DFT results

Task: estimate the HSE06 hybrid DFT result for KCu3S2 (space group R-3m) (remark: doubtful: it includes the strain energy of another functional's geometry).
Answer: ΔE_f -0.4 eV per atom